HSE06+D3 predicts that a 2D sheet of HgSe2Te (#12) (5-layer-thick film) has a CBM depth below vacuum of 4.32 eV.
r²SCAN gives a (100)-oriented CdSb2Sr2 surface (#36) (t_film = 7.1 Å) a CBM depth below vacuum of 3.33 eV.
HSE predicts that a (110)-oriented Ag2GeS2Se surface (#36) (t_film = 18.0 Å) has a CBM depth below vacuum of 4.43 eV.
GGA-PBEsol predicts that a (010)-oriented As3B2In2P surface (#8) (t_film = 7.5 Å) has a CBM depth below vacuum of 4.15 eV.